Calculated properties

Task: estimate the r2SCAN meta-GGA result for Cs2K2CuCdSnAs (Pmma).
Answer: volume 36.9 Å³ per atom

Task: estimate the r²SCAN+rVV10 result for the (301) surface of Cd4Mn5SbTe8 (I-4m2).
Answer: surface energy 0.48 J/m²

Q: What does r2SCAN meta-GGA give for the YScZr2N4 (01-18) surface (R-3m, rhombohedral)?
A: The surface energy is 1.43 J/m².

Task: estimate the r2SCAN meta-GGA result for Sc6GeSe5 (C2/m).
Answer: volume 20.6 Å³ per atom

Q: What does r2SCAN meta-GGA give for MoRuP2 (P6_3/mmc, hexagonal)?
A: The formation energy is -0.57 eV per atom.

Q: What does r2SCAN meta-GGA give for LiBC (lithium borocarbide) (R3m, rhombohedral)?
A: The calculated least direct gap is 1.97 eV.

Task: estimate the Boltzmann equation in PET-MAD, on a structure that the potential relaxed and DFT didn't result for AlVO4 (aluminum vanadate) (Cmcm, orthorhombic) (temperature: 300).
Answer: mean lattice thermal conductivity at 300 K by the Boltzmann equation in a learned potential 21.93 W/(m K), lattice thermal conductivity in its best direction at 300 K by the Boltzmann equation in a learned potential 25.26 W/(m K), lattice thermal conductivity in its worst direction at 300 K by the Boltzmann equation in a learned potential 18.63 W/(m K), ratio of the best direction's lattice thermal conductivity to the worst's at 300 K by the Boltzmann equation in a learned potential 1.36, mean lattice thermal conductivity with one isotope of each element at 300 K by the Boltzmann equation in a learned potential 21.96 W/(m K) and mean width of the phonons, as a share of their frequency, at 300 K by the Boltzmann equation in a learned potential 0.95 %

Task: estimate the r²SCAN+U result for MnCrVO6 (P-1, triclinic).
Answer: largest atomic moment 2.71 μB, magnetisation 0.00 T and lead of parallel spins over the best other order -1 meV per magnetic atom

Q: What does r2SCAN meta-GGA give for the CoCu3Be4 (100) surface (Im-3m, cubic)?
A: The surface energy is 2.30 J/m².

Q: What does r2SCAN meta-GGA give for NaLi3Cu2Sn2 (P3m1, trigonal)?
A: The bulk modulus is 31 GPa.

Task: estimate the r²SCAN+rVV10 result for CsTl3Sn4S6 (P-1, triclinic).
Answer: lattice thermal conductivity in its best direction at 300 K by the Boltzmann equation in r2SCAN 0.64 W/(m K)

Task: estimate the r²SCAN+rVV10 result for the KAl3SnP4 (11-20) surface (P6_3mc, hexagonal).
Answer: work function 4.42 eV

Task: estimate the r²SCAN, from the optical spectrum result for Li3Hg (Pm-3m, cubic).
Answer: plasma energy of the free electrons 6.72 eV

Q: What does r2SCAN meta-GGA give for Mn3Al18C11 (P2/c)?
A: The density is 3.35 g/cm³, the energy above competing phases is 54 meV/atom, the cohesive energy is 5.13 eV/atom and the states at Fermi level is 0.13 per eV per atom.

Q: What does Boltzmann equation in PET-MAD, on a structure that the potential relaxed and DFT didn't give for In6WO12 (R-3, rhombohedral) (temperature: 300)?
A: The mean lattice thermal conductivity at 300 K by the Boltzmann equation in a learned potential is 3.00 W/(m K), the lattice thermal conductivity in its best direction at 300 K by the Boltzmann equation in a learned potential is 3.90 W/(m K), the lattice thermal conductivity in its worst direction at 300 K by the Boltzmann equation in a learned potential is 2.56 W/(m K), the ratio of the best direction's lattice thermal conductivity to the worst's at 300 K by the Boltzmann equation in a learned potential is 1.52, the mean lattice thermal conductivity with one isotope of each element at 300 K by the Boltzmann equation in a learned potential is 3.01 W/(m K) and the mean width of the phonons, as a share of their frequency, at 300 K by the Boltzmann equation in a learned potential is 3.93 %.

Task: estimate the r²SCAN+U result for Hf2V2O9 (Cmce, orthorhombic) (temperature: 300).
Answer: lattice thermal conductivity along c at 300 K by the Boltzmann equation in r2SCAN+U 2.92 W/(m K)

Task: estimate the evGW0 from r²SCAN result for Be2Ge2As3P (C2, monoclinic).
Answer: least direct gap by evGW0 1.94 eV

Task: estimate the DFT (PBEsol) result for NiZnGa4 (P4/mmm, tetragonal).
Answer: magnetic moment 0.00 μB per atom

Task: estimate the r²SCANh result for RbNbO3 (rubidium niobate) (Cmcm, orthorhombic).
Answer: calculated least direct gap 5.25 eV, calculated band gap with spin-orbit coupling 5.13 eV, density 4.12 g/cm³ and energy above competing phases 76 meV/atom

Task: estimate the r2SCAN meta-GGA result for the CoAlO3 (11-20) surface (R-3, rhombohedral) (non-spin-polarized).
Answer: surface energy 2.39 J/m²

Q: What does r²SCAN, from the Fermi surface give for NdNiSb2 (P4/nmm, tetragonal)?
A: The mean plasma frequency is 3.72 eV.

Task: estimate the optB86b-vdW result for Ba15O14 (R-3m, rhombohedral).
Answer: formation energy -2.65 eV per atom

Q: What does Boltzmann transport at a constant relaxation time (r²SCAN's bands fitted to HSE06's, with spin-orbit coupling) give for Ba3Bi4 (Fdd2) (temperature: 600, bands: hse06, doping: 20)?
A: The Seebeck coefficient with 10²⁰ holes per cm³ at 600 K from the bands alone is 223 μV/K, the conductivity mass with 10²⁰ holes per cm³ at 600 K is 0.98 mₑ, the complexity factor with 10²⁰ holes per cm³ at 600 K is 1.9, the peak power factor with holes at 600 K for 10 fs is 18.4 μW/(cm K²), the peak power factor with holes at 600 K for 10 fs along the best axis is 33.4 μW/(cm K²) and the ratio of the best axis's peak power factor with holes at 600 K to the worst axis's at that doping is 14.0.

Q: What does r2SCAN meta-GGA give for CuZn3InS5 (P1, triclinic)?
A: The shear modulus is 32 GPa and the Young's modulus is 84 GPa.